Compound & System & Method & Remark & sum of the two in-plane components of the infrared intensity per cell [km/mol] \\
\hline
(101)-oriented alpha-cristobalite SiO$_2$ with 4.9 Q3 Si-OH surface sites per nm² & band of the O-H stretch of weakly hydrogen-bonded OH bonded to Si (the higher in wavenumber of 2 such; one mode per cell) at the reacting site before the step O-Hf(C5H5)2Cl* + H2O → O-Hf(C5H5)2(OH)* + HCl (earlier: HfCp2Cl2 binds at O-H and loses Cl as HCl), 1.6 nm² cell & PBEsol & not checked against measurements; rough, from few k-points & 320 \\